First-principles data

r2SCAN meta-GGA gives a neutral Cs vacancy in Cs2TcBr4I2 (space group I4/mmm) (36-atom cell) a mean outward shift of the defect site's first shell of neighbours of -0.151 Å and a largest shift of a host atom of 0.341 Å.